First-principles data

DFT-PBEsol predicts that NiCo₃ (space group P4/nmm, No. 129) has a density of 9.429 g/cm³, a mean distance to the nearest neighbour of 2.444 Å, a lattice constant a of 2.447 Å, a lattice constant c of 13.85 Å and a mean distance from the Co site to its first shell of neighbours of 2.473 Å.
EV93 predicts that B20 manganese silicide (space group P2₁3, No. 198) (uniaxial ε_[001] = +1.5%, ε_⊥ = 0) has a density of states within about 0.2 eV of the Fermi level of 0.531 states/eV per atom, a spin polarisation near the Fermi level of -67.22 % and a largest spin moment on one atom of 1.078 μB. When unstrained MnSi (B20, P213) is measured, the ordered moment is 0.4 μB (for Mn, approximate, helical ordered state).
rVV10 gives GeH₃Cl (monochlorogermane) (space group Cmc2₁, No. 36) (at 2 gigapascals) a mean electron mass of 0.46 electron masses.
DFT-PBEsol predicts that MgMo₂O₄ (space group Imma, No. 74) has a volume of 11.0 Å³ per atom.